Within DFT (r2SCAN), Si_2O≡Si dangling bond near the interface in Si(001)/SiO$_{2}$/HfO$_{2}$ (0.6 Å into the Si from interface 1, the upper (001) face of Si against SiO2, total charge 0, reaction: Si-H + HF → Si-F + H2) (remark: one path at one site in one model; only H's modes are counted; not checked against measurements) is found to have a zero-point energy of the transition state minus that of the reactant state, with hydrogen of -0.082 eV, a zero-point vibrational energy (ZPVE) correction to the forward barrier height, deuterium case of -0.058 eV, a ZPE(transition state) − ZPE(final state) for hydrogen of 0.039 eV, a change in reverse barrier height due to zero-point energy, D case of 0.028 eV, a ZPE correction to the reaction energy (H) of -0.121 eV and a ΔZPE of reaction for D of -0.085 eV. intact Zn–O bond near the amorphous HfO$_{2}$/amorphous InGaZn$_{4}$O$_{7}$ interface (0.2 Å into the amorphous HfO2 from interface 1, total charge 0, reaction: among the atoms of Zn-O + HF, a step that breaks Zn-O, Zn-O, Hf-O, Hf-F, Hf-O, Hf-O, Hf-F, Hf-O and O-H and forms Ga-O, Hf-O, Hf-O, Hf-O, Hf-F, Hf-F and O-H) was studied in DFT (r2SCAN) (remark: one path at one site in one model; a more direct path may be much lower; only H's modes are counted, with one too many at the saddle; not checked against measurements), where its zero-point energy of the transition state minus that of the reactant state, with hydrogen equals 0.009 eV, its zero-point vibrational energy (ZPVE) correction to the forward barrier height, deuterium case equals 0.007 eV, its ZPE(transition state) − ZPE(final state) for hydrogen equals 0.003 eV, its change in reverse barrier height due to zero-point energy, D case equals 0.002 eV, its ZPE correction to the reaction energy (H) equals 0.006 eV and its ΔZPE of reaction for D equals 0.005 eV. an O vacancy near the interface between amorphous Al$_{2}$O$_{3}$ and bixbyite In$_{2}$O$_{3}$(001), Al$_{2}$O$_{3}$ on top (7.2 Å into the bixbyite In2O3 from interface 2, total charge 0, reaction: the O vacancy + H2 → 2 H on its cations) was studied in DFT (r2SCAN) (remark: one path at one site in one model; an end point may not be fully relaxed; only H's modes are counted; not checked against measurements), where its zero-point energy of the transition state minus that of the reactant state, with hydrogen equals -0.157 eV, its zero-point vibrational energy (ZPVE) correction to the forward barrier height, deuterium case equals -0.111 eV, its ZPE(transition state) − ZPE(final state) for hydrogen equals -0.089 eV, its change in reverse barrier height due to zero-point energy, D case equals -0.063 eV, its ZPE correction to the reaction energy (H) equals -0.067 eV and its ΔZPE of reaction for D equals -0.048 eV. Within DFT (r2SCAN), a near-interface Ge dangling bond with two Si and one Ge back-bonds at SiO$_{2}$ on strain-relaxed Si$_{0.5}$Ge$_{0.5}$(001) (0.9 Å into the Si0.5Ge0.5 from interface 1, total charge 0, reaction: Ge• + H2O → Ge-OH + H) (remark: one path at one site in one model; the released atom ends up bonded, not free; the products have a lower arrangement; only H's modes are counted; not checked against measurements) is found to have a zero-point energy of the transition state minus that of the reactant state, with hydrogen of -0.220 eV, a zero-point vibrational energy (ZPVE) correction to the forward barrier height, deuterium case of -0.156 eV, a ZPE(transition state) − ZPE(final state) for hydrogen of -0.080 eV, a change in reverse barrier height due to zero-point energy, D case of -0.057 eV, a ZPE correction to the reaction energy (H) of -0.140 eV and a ΔZPE of reaction for D of -0.099 eV. Within DFT (r2SCAN), a vacant oxygen site near the boundary between (11-20)-oriented ZnO and its amorphous Al$_{2}$O$_{3}$ overlayer (0.5 Å into the ZnO from interface 1, total charge 0, reaction: the O vacancy + H2 → 2 H on its cations) (remark: one path at one site in one model; the H2 is bound to the site; only H's modes are counted; not checked against measurements) is found to have a zero-point energy of the transition state minus that of the reactant state, with hydrogen of -0.123 eV, a zero-point vibrational energy (ZPVE) correction to the forward barrier height, deuterium case of -0.087 eV, a ZPE(transition state) − ZPE(final state) for hydrogen of -0.071 eV, a change in reverse barrier height due to zero-point energy, D case of -0.051 eV, a ZPE correction to the reaction energy (H) of -0.051 eV and a ΔZPE of reaction for D of -0.036 eV. Within DFT (r2SCAN), an N dangling bond (backed by two Si) near the interface of Si3N4 on the polar faces of Al0.25Ga0.75N (2.4 Å into the amorphous Si3N4 from interface 2, the N face, (000-1), of Al0.25Ga0.75N against Si3N4, total charge 0, reaction: N• + H2 → N-H + H) (remark: one path at one site in one model; an end point may not be fully relaxed; the end differs between HSE06 and r2SCAN; only H's modes are counted; not checked against measurements) is found to have a zero-point energy of the transition state minus that of the reactant state, with hydrogen of -0.139 eV, a zero-point vibrational energy (ZPVE) correction to the forward barrier height, deuterium case of -0.099 eV, a ZPE(transition state) − ZPE(final state) for hydrogen of -0.146 eV, a change in reverse barrier height due to zero-point energy, D case of -0.103 eV, a ZPE correction to the reaction energy (H) of 0.006 eV and a ΔZPE of reaction for D of 0.004 eV. Within DFT (r2SCAN), oxygen vacancy near the interface of silicon (001) with Al$_{2}$O$_{3}$ (1.4 Å into the amorphous Al2O3 from interface 1, the upper (001) face of Si against Al2O3, total charge +1, reaction: H in the O vacancy → the vacancy + H on a nearby anion) (remark: one path at one site in one model; only H's modes are counted; not checked against measurements) is found to have a zero-point energy of the transition state minus that of the reactant state, with hydrogen of 0.065 eV, a zero-point vibrational energy (ZPVE) correction to the forward barrier height, deuterium case of 0.046 eV, a ZPE(transition state) − ZPE(final state) for hydrogen of -0.033 eV, a change in reverse barrier height due to zero-point energy, D case of -0.023 eV, a ZPE correction to the reaction energy (H) of 0.098 eV and a ΔZPE of reaction for D of 0.069 eV. Within DFT (r2SCAN), near-interfacial V_O in Si$_{0.5}$Ge$_{0.5}$(001)/SiO$_{2}$/HfO$_{2}$ (Si$_{0.5}$Ge$_{0.5}$ pseudomorphic to Si) (0.3 Å into the Si0.5Ge0.5 from interface 1, the upper (001) face of Si0.5Ge0.5 against SiO2, total charge 0, reaction: Si-Si + H2 → Si-H + H-Si) (remark: one path at one site in one model; only H's modes are counted; not checked against measurements) is found to have a zero-point energy of the transition state minus that of the reactant state, with hydrogen of -0.042 eV, a zero-point vibrational energy (ZPVE) correction to the forward barrier height, deuterium case of -0.029 eV, a ZPE(transition state) − ZPE(final state) for hydrogen of -0.096 eV, a change in reverse barrier height due to zero-point energy, D case of -0.068 eV, a ZPE correction to the reaction energy (H) of 0.055 eV and a ΔZPE of reaction for D of 0.039 eV. a near-interface Si dangling-bond defect backed by one Si and two O in SiO$_{2}$ on Si(110) (1.4 Å into the amorphous SiO2 from interface 1, total charge 0, reaction: Si• + NH3 → Si-NH2 + H) was studied in DFT (r2SCAN) (remark: one path at one site in one model; the released atom ends up bonded, not free; an end point may not be fully relaxed; more than one step, with one saddle converged; the path dips below its end; only H's modes are counted; not checked against measurements), where its zero-point energy of the transition state minus that of the reactant state, with hydrogen equals -0.036 eV, its zero-point vibrational energy (ZPVE) correction to the forward barrier height, deuterium case equals -0.025 eV, its ZPE(transition state) − ZPE(final state) for hydrogen equals 0.131 eV, its change in reverse barrier height due to zero-point energy, D case equals 0.092 eV, its ZPE correction to the reaction energy (H) equals -0.166 eV and its ΔZPE of reaction for D equals -0.118 eV. a regular Si-N bond near the interface of nitrided SiO2 on 4H-SiC(11-20) (0.8 Å into the 4H-SiC from interface 1, total charge 0, reaction: Si-N + H2 → Si-H + H-N) was studied in DFT (r2SCAN) (remark: one path at one site in one model; only H's modes are counted; not checked against measurements), where its zero-point energy of the transition state minus that of the reactant state, with hydrogen equals 0.062 eV, its zero-point vibrational energy (ZPVE) correction to the forward barrier height, deuterium case equals 0.044 eV, its ZPE(transition state) − ZPE(final state) for hydrogen equals -0.137 eV, its change in reverse barrier height due to zero-point energy, D case equals -0.097 eV, its ZPE correction to the reaction energy (H) equals 0.198 eV and its ΔZPE of reaction for D equals 0.140 eV. an As dangling bond (backed by two Ga and one Al) near the interface of Al2O3 on As-terminated GaAs(001) (1.0 Å into the GaAs from interface 2, the lower As-terminated (001) face of GaAs against Al2O3, total charge +1, reaction: As-H + H on an anion → bare As + H2) was studied in DFT (r2SCAN) (remark: one path at one site in one model; the bonds that change differ from those named; an end point may not be fully relaxed; more than one step, with one saddle converged; the path dips below its start; the reactants have a lower arrangement; a lower spin state wasn't relaxed; only H's modes are counted, with one too many at the saddle; not checked against measurements), where its zero-point energy of the transition state minus that of the reactant state, with hydrogen equals -0.120 eV, its zero-point vibrational energy (ZPVE) correction to the forward barrier height, deuterium case equals -0.085 eV, its ZPE(transition state) − ZPE(final state) for hydrogen equals -0.038 eV, its change in reverse barrier height due to zero-point energy, D case equals -0.027 eV, its ZPE correction to the reaction energy (H) equals -0.082 eV and its ΔZPE of reaction for D equals -0.058 eV. Within DFT (r2SCAN), an N dangling bond (backed by two Si) near the interface of Si3N4 on Si(001) (0.4 Å into the Si from interface 1, total charge 0, reaction: N• + H2 → N-H + H) (remark: one path at one site in one model; the released atom ends up bonded, not free; the reactants have a lower arrangement; only H's modes are counted; not checked against measurements) is found to have a zero-point energy of the transition state minus that of the reactant state, with hydrogen of -0.038 eV, a zero-point vibrational energy (ZPVE) correction to the forward barrier height, deuterium case of -0.027 eV, a ZPE(transition state) − ZPE(final state) for hydrogen of -0.143 eV, a change in reverse barrier height due to zero-point energy, D case of -0.101 eV, a ZPE correction to the reaction energy (H) of 0.105 eV and a ΔZPE of reaction for D of 0.074 eV. Within DFT (r2SCAN), oxygen vacancy (V_O) close to the interface between amorphous HfO$_{2}$ and amorphous In$_{3}$GaZn$_{2}$O$_{8}$ (1.2 Å into the amorphous HfO2 from interface 2, total charge +1, reaction: H in the O vacancy → the vacancy + H on a nearby anion) (remark: one path at one site in one model; the products have a lower arrangement; only H's modes are counted; not checked against measurements) is found to have a zero-point energy of the transition state minus that of the reactant state, with hydrogen of -0.069 eV, a zero-point vibrational energy (ZPVE) correction to the forward barrier height, deuterium case of -0.049 eV, a ZPE(transition state) − ZPE(final state) for hydrogen of -0.148 eV, a change in reverse barrier height due to zero-point energy, D case of -0.105 eV, a ZPE correction to the reaction energy (H) of 0.080 eV and a ΔZPE of reaction for D of 0.056 eV. Within DFT (r2SCAN), model 2 of the a-SiO$_{2}$/a-InGaZnO$_{4}$ interface with a nearby oxygen vacancy (2.3 Å into the amorphous InGaZnO4 from interface 1, total charge +2, reaction: H in the O vacancy + H on a nearby anion → the vacancy + H2) (remark: one path at one site in one model; an end point may not be fully relaxed; may include a change elsewhere in the stack; the path dips below its end; the reactants have a lower arrangement; only H's modes are counted, with one too many at the saddle; not checked against measurements) is found to have a zero-point energy of the transition state minus that of the reactant state, with hydrogen of -0.098 eV, a zero-point vibrational energy (ZPVE) correction to the forward barrier height, deuterium case of -0.070 eV, a ZPE(transition state) − ZPE(final state) for hydrogen of -0.023 eV, a change in reverse barrier height due to zero-point energy, D case of -0.016 eV, a ZPE correction to the reaction energy (H) of -0.076 eV and a ΔZPE of reaction for D of -0.053 eV. a regular Hf-O bond near the interface of monoclinic HfO2(001) on amorphous SiO2 (0.3 Å into the monoclinic HfO2 from interface 1, total charge 0, reaction: Hf-O + H2O → Hf-OH + H-O) was studied in DFT (r2SCAN) (remark: one path at one site in one model; only H's modes are counted; not checked against measurements), where its zero-point energy of the transition state minus that of the reactant state, with hydrogen equals -0.156 eV, its zero-point vibrational energy (ZPVE) correction to the forward barrier height, deuterium case equals -0.110 eV, its ZPE(transition state) − ZPE(final state) for hydrogen equals -0.136 eV, its change in reverse barrier height due to zero-point energy, D case equals -0.096 eV, its ZPE correction to the reaction energy (H) equals -0.020 eV and its ΔZPE of reaction for D equals -0.014 eV. Within DFT (r2SCAN), oxygen vacancy (V_O) close to the interface between amorphous HfO$_{2}$ and amorphous Al$_{2}$O$_{3}$ (5.0 Å into the amorphous Al2O3 from interface 1, total charge +2, reaction: H in the O vacancy + H on a nearby anion → the vacancy + H2) (remark: one path at one site in one model; only H's modes are counted, with one too many at the saddle; not checked against measurements) is found to have a zero-point energy of the transition state minus that of the reactant state, with hydrogen of -0.056 eV, a zero-point vibrational energy (ZPVE) correction to the forward barrier height, deuterium case of -0.039 eV, a ZPE(transition state) − ZPE(final state) for hydrogen of -0.073 eV, a change in reverse barrier height due to zero-point energy, D case of -0.052 eV, a ZPE correction to the reaction energy (H) of 0.017 eV and a ΔZPE of reaction for D of 0.012 eV. near-interface regular oxygen atom, a-HfO$_{2}$ on a-InGa$_{3}$Zn$_{2}$O$_{8}$ (4.1 Å into the amorphous InGa3Zn2O8 from interface 1, total charge +1, reaction: O-H → H on another O, sought towards the channel's middle) was studied in DFT (r2SCAN) (remark: one path at one site in one model; only H's modes are counted; not checked against measurements), where its zero-point energy of the transition state minus that of the reactant state, with hydrogen equals -0.140 eV, its zero-point vibrational energy (ZPVE) correction to the forward barrier height, deuterium case equals -0.099 eV, its ZPE(transition state) − ZPE(final state) for hydrogen equals -0.136 eV, its change in reverse barrier height due to zero-point energy, D case equals -0.096 eV, its ZPE correction to the reaction energy (H) equals -0.003 eV and its ΔZPE of reaction for D equals -0.002 eV. an O vacancy near the interface of Al2O3 on GaN(0001) (0.8 Å into the amorphous Al2O3 from interface 1, the Ga face, (0001), of GaN against Al2O3, total charge +1, reaction: H in the O vacancy → the vacancy + H on a nearby anion) was studied in DFT (r2SCAN) (remark: one path at one site in one model; the products have a lower arrangement; only H's modes are counted; not checked against measurements), where its zero-point energy of the transition state minus that of the reactant state, with hydrogen equals -0.055 eV, its zero-point vibrational energy (ZPVE) correction to the forward barrier height, deuterium case equals -0.039 eV, its ZPE(transition state) − ZPE(final state) for hydrogen equals -0.170 eV, its change in reverse barrier height due to zero-point energy, D case equals -0.120 eV, its ZPE correction to the reaction energy (H) equals 0.115 eV and its ΔZPE of reaction for D equals 0.081 eV. germanium dangling bond with two Ge neighbors and one O neighbor, near the interface between Ge(001) and GeO$_{2}$ (0.9 Å into the Ge from interface 1, total charge 0, reaction: Ge-H → bare Ge + H in a nearby bond) was studied in DFT (r2SCAN) (remark: one path at one site in one model; more than one step, with one saddle converged; only H's modes are counted; not checked against measurements), where its zero-point energy of the transition state minus that of the reactant state, with hydrogen equals -0.068 eV, its zero-point vibrational energy (ZPVE) correction to the forward barrier height, deuterium case equals -0.048 eV, its ZPE(transition state) − ZPE(final state) for hydrogen equals -0.040 eV, its change in reverse barrier height due to zero-point energy, D case equals -0.029 eV, its ZPE correction to the reaction energy (H) equals -0.028 eV and its ΔZPE of reaction for D equals -0.020 eV. Within DFT (r2SCAN), near-interface regular oxygen atom, a-HfO$_{2}$ on a-In$_{2}$O$_{3}$ (1.7 Å into the amorphous HfO2 from interface 2, total charge +1, reaction: O-H → H on another O, sought towards the channel's middle) (remark: one path at one site in one model; the products have a lower arrangement; only H's modes are counted; not checked against measurements) is found to have a zero-point energy of the transition state minus that of the reactant state, with hydrogen of -0.136 eV, a zero-point vibrational energy (ZPVE) correction to the forward barrier height, deuterium case of -0.097 eV, a ZPE(transition state) − ZPE(final state) for hydrogen of -0.123 eV, a change in reverse barrier height due to zero-point energy, D case of -0.087 eV, a ZPE correction to the reaction energy (H) of -0.014 eV and a ΔZPE of reaction for D of -0.010 eV. Within DFT (r2SCAN), near-interface regular oxygen atom, a-Al$_{2}$O$_{3}$ on a-InGa$_{3}$Zn$_{2}$O$_{8}$ (4.0 Å into the amorphous InGa3Zn2O8 from interface 1, total charge +1, reaction: O-H → H on another O, sought towards the channel's middle) (remark: one path at one site in one model; the products have a lower arrangement; only H's modes are counted, with one too many at the saddle; not checked against measurements) is found to have a zero-point energy of the transition state minus that of the reactant state, with hydrogen of -0.012 eV, a zero-point vibrational energy (ZPVE) correction to the forward barrier height, deuterium case of -0.008 eV, a ZPE(transition state) − ZPE(final state) for hydrogen of 0.001 eV, a change in reverse barrier height due to zero-point energy, D case of 0.001 eV, a ZPE correction to the reaction energy (H) of -0.012 eV and a ΔZPE of reaction for D of -0.009 eV. Within DFT (r2SCAN), a Si dangling-bond centre with three Si neighbours near the interface of SiO$_{2}$ and Si$_{0.75}$Ge$_{0.25}$(001) strained to Si (0.8 Å into the Si0.75Ge0.25 from interface 2, total charge 0, reaction: Si-H → bare Si + H on a nearby anion) (remark: one path at one site in one model; the end is hardly a minimum; only H's modes are counted, with one too many at the saddle; the same calculation in HSE06 missed its lab check) is found to have a zero-point energy of the transition state minus that of the reactant state, with hydrogen of -0.028 eV, a zero-point vibrational energy (ZPVE) correction to the forward barrier height, deuterium case of -0.020 eV, a ZPE(transition state) − ZPE(final state) for hydrogen of -0.084 eV, a change in reverse barrier height due to zero-point energy, D case of -0.059 eV, a ZPE correction to the reaction energy (H) of 0.056 eV and a ΔZPE of reaction for D of 0.040 eV. Within DFT (r2SCAN), a Si dangling bond (backed by three Si) near the interface of HfO2 on Si(001) (0.7 Å into the Si from interface 2, the lower (001) face of Si against HfO2, total charge 0, reaction: Si-H → bare Si + H in a nearby bond) (remark: one path at one site in one model; the products have a lower arrangement; only H's modes are counted; the same calculation in HSE06 missed its lab check) is found to have a zero-point energy of the transition state minus that of the reactant state, with hydrogen of -0.040 eV, a zero-point vibrational energy (ZPVE) correction to the forward barrier height, deuterium case of -0.028 eV, a ZPE(transition state) − ZPE(final state) for hydrogen of -0.064 eV, a change in reverse barrier height due to zero-point energy, D case of -0.045 eV, a ZPE correction to the reaction energy (H) of 0.024 eV and a ΔZPE of reaction for D of 0.017 eV. a regular O atom near the interface of amorphous HfO2 on amorphous InGaZnO4 (1.8 Å into the amorphous HfO2 from interface 1, total charge +1, reaction: O-H → H on another O, sought towards the channel's middle) was studied in DFT (r2SCAN) (remark: one path at one site in one model; only H's modes are counted; not checked against measurements), where its zero-point energy of the transition state minus that of the reactant state, with hydrogen equals -0.145 eV, its zero-point vibrational energy (ZPVE) correction to the forward barrier height, deuterium case equals -0.102 eV, its ZPE(transition state) − ZPE(final state) for hydrogen equals -0.146 eV, its change in reverse barrier height due to zero-point energy, D case equals -0.104 eV, its ZPE correction to the reaction energy (H) equals 0.002 eV and its ΔZPE of reaction for D equals 0.001 eV.